Relaxed structures from a DFT study of the etch step *In + *OH + HCl(g) → *In-Cl + H2O(g) (HCl turning OH into H2O, with its Cl going to In) on amorphous InGaZnO4 with 6.9 OH per nm²

They can include metastable forms and reference structures, such as a clean host or a free molecule. Learned potentials proposed many of the starting structures, and made any amorphous part.

A slab (ClGa12H13In12O54Zn12), relaxed in r2SCAN+rVV10 with the first 49 atoms held:
104
Lattice="10.829 0 0 0.3179 10.7511 0 0 0 27.5" pbc="T T F"
H 6.159 1.301 6.038
H 9.985 6.903 6
O 6.706 1.677 6.732
H 1.831 8.44 6.737
O 10.09 6.826 6.95
O 8.868 9.608 7.05
H 6.772 5.285 7.134
O 2.513 8.651 7.381
H 3.297 10.146 7.561
Zn 3.717 7.121 7.902
Zn 6.086 3.032 8.03
O 6.423 4.947 7.963
O 2.601 5.678 8.016
In 7.698 0.346 8.124
Zn 0.766 6.134 8.088
Ga 9.493 8.29 8.071
O 3.888 10.652 8.162
O 5.386 7.717 8.442
O 4.489 2.702 9.114
O 0.259 7.92 9.051
O 1.716 3.176 9.243
Zn 1.709 9.127 9.236
Ga 4.83 9.322 9.173
O 7.258 2.042 9.269
In 2.622 1.39 9.402
H 9.552 5.044 9.396
O 10.501 5.272 9.447
O 6.345 10.305 9.376
O 8.415 7.617 9.45
In 3.377 4.463 9.578
In 6.727 6.307 9.645
O 9.246 10.389 9.787
O 0.994 0.127 9.881
O 3.435 8.629 10.243
In 5.629 1.426 10.6
O 8.09 4.944 10.619
O 4.987 5.459 10.582
Ga 10.218 0.599 10.681
O 9.913 2.411 10.734
Zn 8.079 2.971 10.749
In 10.23 7.105 10.838
In 7.68 9.351 10.783
In 0.573 3.853 10.89
O 3.678 0.929 11.12
O 2.184 5.177 11.183
Zn 4.381 7.154 11.381
O 6.287 7.765 11.385
O 6.467 2.804 11.964
Zn 2.419 8.977 11.968
O 0.568 8.503 11.89
O 6.584 0.082 11.964
O 1.536 2.363 12.177
O 10.407 5.536 12.214
Zn 5.689 4.59 12.271
Ga 8.682 4.98 12.436
O 8.777 8.325 12.403
O 9.991 0.347 12.524
Ga 2.896 1.217 12.856
O 3.279 7.334 12.899
Ga 7.147 7.558 13.13
Ga 10.258 9.341 13.071
O 8.911 3.284 13.158
O 7.178 5.717 13.201
In 2.28 5.45 13.271
O 3.006 10.142 13.318
In 10.749 2.168 13.498
In 6.496 1.255 13.592
O 4.251 4.645 13.62
O 4.411 1.69 13.891
O 5.957 8.563 14.122
Zn 4.076 8.608 14.153
O 0.976 4.08 14.531
O 1.592 1.332 14.592
Ga 4.749 3.303 14.731
O 1.251 6.628 14.795
O 10.764 9.632 14.829
O 7.389 0.055 15.05
O 6.581 2.946 14.989
Ga 8.371 3.338 14.953
Zn 1.841 10.232 15.025
O 8.27 7.847 15.189
H 1.796 7.289 15.271
O 9.681 2.108 15.432
O 9.093 4.925 15.438
Ga 7.009 9.186 15.514
Ga 10.976 5.378 15.719
O 2.864 8.709 15.718
Zn 9.164 0.353 15.823
In 1.618 2.689 16.125
Zn 10.176 8.391 16.161
O 3.702 3.304 16.276
Ga 8.357 6.364 16.331
H 3.299 8.824 16.57
H 3.853 4.039 16.88
O 10.148 6.676 16.883
O 6.123 8.975 17.084
O 0.971 4.407 17.164
O 6.895 6.047 17.297
O 9.6 9.88 17.283
H 6.459 6.89 17.491
H 6.025 9.786 17.59
Cl 1.468 0.843 17.683
H 0.513 4.423 18.009
H 8.947 9.803 17.981
